HSE06 gives Y$_3$CoTe (space group P2$_1$/m, monoclinic) an average volume per atom of 25.9 A^3/atom.

BEEF-vdW predicts that V3WIr4 (space group Imm2) has an average volume per atom of 14.3 A^3/atom.

PBEsol predicts that TiCoIr (space group Imma, orthorhombic) has an average volume per atom of 13.6 A^3/atom.

PBEsol predicts that Ba3Pb2Nb4O15 (space group P3m1) has an average volume per atom of 13.9 A^3/atom.

PBEsol predicts that Rb$_4$GaI$_5$ (space group I4, tetragonal) has an average volume per atom of 45.6 A^3/atom.

PBEsol gives Fr$_2$Tl$_3$I$_5$ (space group C2/m, monoclinic) an average volume per atom of 48.3 A^3/atom.

HSE06 predicts that HfSnGe$_2$O$_8$ (space group Cmmm, orthorhombic) has an average volume per atom of 10.8 A^3/atom.

r²SCAN gives RuCo$_3$NiAg$_3$ (space group P1, triclinic) (remark: doubtful) an average volume per atom of 13.8 A^3/atom.